Calculated properties

Compound  Space group  Case  Functional  RPBE energy above the lower-energy polymorph in the attempt's report [meV/atom]
SnAuY  P6₃mc  compare: structure  RPBE against the same structure  39
Sr(OH)2·H2O  Pm  compare: structure  RPBE against the same structure  12
SrTa₂O₆ (strontium metatantalate)  P4/mmm  compare: structure  RPBE against the same structure  25
BN (boron nitride)  F-43m  compare: structure  RPBE against the same structure  148
BiF₃ (bismuth(III) fluoride)  Fm-3m  compare: structure  RPBE against the same structure  337
CuCsF₃  Pbcn  compare: structure  RPBE against the same structure  -2
ScPtSi  P-62m  compare: structure  RPBE against the same structure  47
HP-bismuth sesquioxide  -  compare: structure  RPBE against the same structure  46